First-principles data

DFT-PBEsol predicts that WNi3 [P4/mmm] has a density of states within about 0.4 eV of the Fermi energy of 1.500 states/eV per atom.
hybrid DFT (HSE06) gives In₂Mg₄Pt₃Rh₃ [Pmma] (2 + 2 superlattice) a density of states within about 0.4 eV of the Fermi energy of 0.196 states/eV per atom.
DFT (r2SCAN) gives Cd₂NbZn [P4/mmm] a density of states within about 0.4 eV of the Fermi energy of 0.413 states/eV per atom.
DFT-PBEsol gives CuNbNi [Pma2] (2 + 2 superlattice) a density of states within about 0.4 eV of the Fermi energy of 1.310 states/eV per atom.
DFT (r2SCAN) gives CrFeIrPt [Pmm2] (1 + 1 superlattice) (remark: not the ground state) a density of states within about 0.4 eV of the Fermi energy of 0.892 states/eV per atom, a spin polarization ratio near the Fermi energy of 20.46 % and a largest atomic spin magnetic moment of 3.323 μB.
r2SCAN-L gives Al₃Cu₂Sc [P6/mmm] a density of states within about 0.4 eV of the Fermi energy of 0.298 states/eV per atom.
r2SCAN+D3(BJ) gives 1T-SSeV (1 + 1 superlattice) a density of states within about 0.4 eV of the Fermi energy of 0.649 states/eV per atom.
DFT (r2SCAN) gives BaPt2BiSb [P21/m] a density of states within about 0.4 eV of the Fermi energy of 0.502 states/eV per atom.
DFT (LDA) gives Pb₂Rh [Cmce] a density of states within about 0.4 eV of the Fermi energy of 0.513 states/eV per atom.
When MnNi3 (Pm-3m) is measured, the ordered moment is 3.18 μB (for Mn, ordered alloy, average Mn moment) and the magnetic anisotropy constant is 0.03 MJ/m³ (L1_2). DFT-PBEsol predicts that L12 MnNi₃ has a density of states within about 0.4 eV of the Fermi energy of 1.146 states/eV per atom, a spin polarization ratio near the Fermi energy of 18.39 %, a largest atomic spin magnetic moment of 3.064 μB, an E_MAE (easy axis > 0) of 0.000 meV/atom, a Ku of 0.000 MJ/m³ and an element-resolved orbital moment for the most magnetic element of 0.017 μB.
AM05 predicts that cadmium germanium phosphide [R3m] has a density of states within about 0.4 eV of the Fermi energy of 0.253 states/eV per atom.
DFT (LDA) predicts that Ag₂BiPSr₂ [P3m1] has a density of states within about 0.4 eV of the Fermi energy of 0.170 states/eV per atom.
DFT (r2SCAN) gives Hf8VMo [P2/m] (1 + 1 superlattice) a density of states within about 0.4 eV of the Fermi energy of 0.888 states/eV per atom, a spin polarization ratio near the Fermi energy of -4.39 % and a largest atomic spin magnetic moment of 2.103 μB.
DFT-PBEsol predicts that CaGePd₂Si [P4/nmm] has a density of states within about 0.4 eV of the Fermi energy of 0.484 states/eV per atom.
hybrid DFT (HSE06) predicts that HfNbSSeTe₂ [P3m1] (1 + 1 superlattice) has a density of states within about 0.4 eV of the Fermi energy of 0.407 states/eV per atom.
hybrid DFT (HSE06) predicts that ordered PdPbSe₀.₅S₀.₅ [Pc] (2 + 2 superlattice) has a density of states within about 0.4 eV of the Fermi energy of 0.197 states/eV per atom.
TPSS predicts that In₂NiPdPt₂Y₂ [P3m1] (1 + 1 superlattice) has a density of states within about 0.4 eV of the Fermi energy of 0.569 states/eV per atom.
v2-sregTM gives niobium diselenide [R3m] a density of states within about 0.4 eV of the Fermi energy of 0.619 states/eV per atom.
r2SCAN+rVV10 predicts that Ge₂Ni₂Y [P4/nmm] has a density of states within about 0.4 eV of the Fermi energy of 0.514 states/eV per atom.
MS-B86bl gives ordered Hf₀.₅Ti₀.₅Cr₂ [Pmma] (2 + 2 superlattice) a density of states within about 0.4 eV of the Fermi energy of 0.692 states/eV per atom.
rSCAN predicts that BRe [I4₁/amd] has a density of states within about 0.4 eV of the Fermi energy of 0.438 states/eV per atom.
DFT-PBEsol gives Ag₃Ca₄Cu₃Ga₂ [R-3m] (1 + 1 superlattice) a density of states within about 0.4 eV of the Fermi energy of 0.497 states/eV per atom, an isotropic shear modulus μ (Hill approximation) of 26.79 GPa, a Hill Young's modulus EH of 70.80 GPa, an elastic constant C11 of 111.6 GPa, an elastic constant C12 of 49.45 GPa and an elastic constant C13 of 43.66 GPa.
DFT (LDA) gives AlBBi₄In₄P₂ [C222] (1 + 1 superlattice) a density of states within about 0.4 eV of the Fermi energy of 0.135 states/eV per atom.
DFT-PBEsol predicts that ordered Hf₀.₅Zr₀.₅NiSiGe [Pmm2] (1 + 1 superlattice) has a density of states within about 0.4 eV of the Fermi energy of 0.613 states/eV per atom.